RPBE//rev-vdW-DF2 gives the reaction Cu(hfac)(cod)* + H* → Cu(cod)* + Hhfac* on Al-terminated θ-CuAl2(001) (Hhfac: hexafluoroacetylacetone (enol), cod: 1,5-cyclooctadiene, hfac: hexafluoroacetylacetonate) (remark: this method puts whole depositions too far uphill; a bond is so stretched that an adsorbate may be little more than its pieces) an energy of reaction with all species adsorbed separately of -0.67 eV. r²SCAN+rVV10 predicts that anatase TiO2 ((001) film at -1% biaxial strain, space group I41/amd) (remark: not checked against measurements) has a fractional contribution of oxygen to the valence band edge of 0.98 and a Ti contribution to the conduction band minimum of 0.98. transition-state theory on PBE0-D3(BJ) predicts that the gas-phase reaction SiH2Me2 + HF → SiH2MeF + CH4 (remark: not checked against measurements; the barrier from the reactants' complex may be much higher) has a log10(k′/s⁻¹), with k′ the pseudo-first-order rate constant at 100 Pa co-reactant and 200 °C of -11.9, a log10(k′/s⁻¹), with k′ the pseudo-first-order rate constant at 100 Pa co-reactant and 300 °C of -9.3 and a log10(k′/s⁻¹), with k′ the pseudo-first-order rate constant at 100 Pa co-reactant and 400 °C of -7.5. PBE0-D3(BJ)//ωB97X-D3(BJ) gives the gas-phase electron-impact dissociative ionization BI + e⁻ → I⁺ + B + 2e⁻ (remark: not checked against measurements) a 0 K thermochemical threshold energy of 13.84 eV. r2SCAN gives an O atom (bonded to 1 In, 2 Ga and 1 Zn; 3.08 Å from the defect) at interstitial H (charge -1; as H on metal; nearest metals Zn at 1.8 Å, In at 1.9 Å, Ga at 2.6 Å, Zn at 2.7 Å and Ga at 3.4 Å) in reduced-density amorphous InGaZnO4 (ρ = 5.53 g cm⁻³) (remark: not checked against measurements; a learned potential made the glass; usually not the lowest form at this charge; without the cell's charged background, about 0.2 eV higher per unit of positive charge; with the core hole its sign may differ) an O 1s binding energy shift in the initial-state approximation, relative to the O mean in the pristine film of 0.46 eV and an initial-state contribution to the O 1s binding energy shift, referenced to the same atom with no defect present of 0.07 eV. rev-vdW-DF2 predicts that Sn_2 on clean Si(100)-p(2×2) with buckled dimers (lowest-lying isomer found, unreacted with the support) (remark: the same calculation in r2SCAN+rVV10 missed its lab check; may include a change of the surface itself) has a −E_form per atom of the adsorbed cluster, relative to isolated adatoms (positive = stable) of 0.35 eV and an energy to remove one atom from the cluster as an isolated adatom of 0.69 eV. RPBE//r²SCAN+rVV10 predicts that the reaction Hf* + 4 F* + NH3(g) → Hf vacancy + HfF4(NH3)(g) at a top Hf atom (originally bonded to 6 F) on (100)-oriented HfF4 surface (in-plane supercell area: 1.52 nm2) (remark: not checked against measurements) has a net reaction energy per atom removed of 0.07 eV. r²SCAN+rVV10 gives one Cu atom on a free-standing 1H-MoSe2 sheet with a MoSe3 vacancy complex cut from the top side, three Se neighbours of the missing Mo being absent (where the adatom comes to rest after approaching the upper face) (remark: this method missed its lab check) a height relative to the layer mid-plane (negative below) of -0.20 Å.